First-principles data

| Formula | Case | Theory | Result |
|---|---|---|---|
| gaseous CdMe | name: methylcadmium | ωB97M-V//ωB97X-D3(BJ) | Cd 5s character of the excess-electron orbital in the relaxed anion 48 %; C 2p character of the excess-electron orbital in the relaxed anion 28 %; C 2s character of the excess-electron orbital in the relaxed anion 6 %; fraction of the relaxed anion's excess-electron orbital outside the occupied free-atom shells 17 %; root-mean-square radius of the excess electron's orbital at the optimized anion geometry 2.5 Å |
| gaseous CdCl | name: cadmium monochloride | ωB97M-V//ωB97X-D3(BJ) | Cd 5s character of the excess-electron orbital in the relaxed anion 70 %; Cl 3p character of the excess-electron orbital in the relaxed anion 23 %; fraction of the relaxed anion's excess-electron orbital outside the occupied free-atom shells 7 %; root-mean-square radius of the excess electron's orbital at the optimized anion geometry 2.2 Å |